Simulation summary

α-cristobalite SiO2(101) with 4.9 Si-H per nm², etch step (*O)3SiH + HCl(g) → (*O)3SiCl + H2(g) (HCl replacing H), 1.63 nm² cell by r²SCAN+rVV10 => pre-reaction highest occupied energy level of the slab with respect to vacuum -8.13 eV, lowest unoccupied orbital energy of the initial slab on the absolute vacuum scale -0.74 eV, difference in outward supercell dipole between the transition state and the starting surface (TS minus surface) -0.11 e Å